First-principles data

Calculations on CsRbZrBr3I3 (space group C2) with DFT (PBE) yield a V/N of 41.9 Å3/atom.